formula; symmetry; case; theory; ρv² of the slowest elastic wave under 21% shear strain [GPa]
indium arsenide (InAs); F-43m; [11-2] shear on (111) at fixed hydrostatic p = 8 GPa, other σij relaxed, σ and ε taken with respect to the unsheared state at p; r2SCAN meta-GGA; 5.2